DFT results

Formula, Symmetry, Theory, Magnetic moment [Bohr magnetons per atom]
MnB₄ (manganese boride), Pnnm, LDA, 0.07